First-principles data

1. CsSn₂Br₅ (space group I4/mcm): r²SCAN+rVV10 me* (DOS) 1.1 m₀, 300 K effective density of conduction-band states NC 3e+19 cm^-3, CB1–CB2 separation 0.45 eV, effective mass (holes) 2.8 m₀, valence-band density-of-states effective mass 6.1 m₀, effective density of states at the valence band edge at 300 K 3.7e+20 cm^-3
2. Hf₄SiC₂Sb (space group P6̄m2): r2SCAN avg. Bader vol. (Hf) 13.2 Å³, avg. Bader vol. (Si) 22.9 Å³, avg. Bader vol. (C) 14.2 Å³, avg. Bader vol. (Sb) 26.7 Å³